At the r2SCAN on r2SCAN+rVV10 geometries level, a surface Si atom (bonded to 3 Si, and to O of the adsorbate; 4.2 Å below the adsorbate-free surface's top heavy atom; one of 4 alike) beside reacted RuO4 (split into O2Ru (on Si) and 2 × O (on Si)) on Si(100)-(2×1) with one OH and one H coadsorbed on each dimer in a non-alternating arrangement along the row (coverage 0.85 per nm²) (remark: other products may be lower) shows a Bader charge of Si (ground state) of 0.66 e, a Bader charge of Si (with the core hole, counting its charge) of -0.47 e and a range of the initial-state Si 2p3/2 shifts over the like atoms (highest less lowest) of 0.21 eV. According to r2SCAN on r2SCAN+rVV10 geometries, a Si atom (bonded to 2 N and 2 C) of intact adsorbed SiMe2(NMe2)2 on bare, unpassivated (001) surface of the C54 polymorph of TiSi2 (coverage 0.64 per nm²) (remark: the thin slab distorts; the surface is metastable, as it has a lower form; the hole is probably overscreened in this small cell) has a Bader charge of Si (with the core hole, counting its charge) of 2.36 e and an adsorbate's gain of Bader electrons with the core hole (which overstates the charge transfer) of 0.33. At the DFT-r2SCAN level, the magnesium-tin pair (Mg_Si–Sn_Si) in alpha-quartz SiO2 (P3221) (charge -2) shows a Bader charge of Si (one atom 4.7 Å from the defect's centre) of 3.22 e and a Bader charge of O (one atom 4.9 Å from the defect's centre) of -1.62 e. At the r2SCAN on r2SCAN+rVV10 geometries level, a Si atom (bonded to C and 3 Cl) of intact adsorbed SiMeCl3 on pristine RuAl (110) facet (coverage 1.00 per nm²) (remark: at best metastable, as a reacted form is lower) shows a Bader charge of Si (ground state) of 2.82 e, a Bader charge of Si (with the core hole, counting its charge) of 1.87 e and an adsorbate's gain of Bader electrons with the core hole (which overstates the charge transfer) of 0.73. According to r2SCAN on r2SCAN+rVV10 geometries, a Si atom (in H8NSi3; bonded to 2 H and N, and to 3 O of the surface) of reacted trisilylamine (split into H8NSi3 (on Al and O) and H (on Al)) on clean α-Al2O3(0001) (coverage 0.73 per nm²) (remark: other products may be lower) has a Bader charge of Si (ground state) of 2.94 e, a Bader charge of Si (with the core hole, counting its charge) of 2.41 e and an adsorbate's gain of Bader electrons with the core hole (which overstates the charge transfer) of 0.50. At the DFT-r2SCAN level, O on As's site next to Si on Ga's site in zinc-blende GaAs (F-43m) (charge +2, atom: Si with 1 O at 1.63 Å and 3 As at 2.40 to 2.48 Å, part of the defect) shows a Bader charge of Si (ground state) of 1.81 e. At the DFT-r2SCAN level, Si migration by the vacancy mechanism in CuAl2 (I4/mcm) (on Al's site, paired with a vacancy of Al) shows a Bader charge of Si (in the lowest state) of -0.72 e, a magnetic moment of Si (in the lowest state) of 0.0 μB, a relaxation volume (in the lowest state) of -5.5 Å³, a shortest Si-Cu distance (in the lowest state) of 2.47 Å and a shortest Si-Al distance (in the lowest state) of 2.59 Å. At the r2SCAN on r2SCAN+rVV10 geometries level, a surface Si atom (bonded to 3 N, and to Cl of the adsorbate; 0.3 Å below the adsorbate-free surface's top heavy atom; one of 3 alike) beside the adsorbed product of the step HfCl4 → HfCl3* + Cl* on pristine β-Si3N4(0001) (coverage 0.67 per nm²) (remark: the surface is metastable, as it has a lower form; the product may have lower forms) shows a Bader charge of Si (ground state) of 3.01 e, a Bader charge of Si (with the core hole, counting its charge) of 2.79 e and a range of the initial-state Si 2p3/2 shifts over the like atoms (highest less lowest) of 0.26 eV.